Calculated properties

## Zn₃S₂Se(11-20) surface (R3m, no. 160), 7.7 Å thick film
PBEsol results
surface energy γ: 0.4 J m⁻²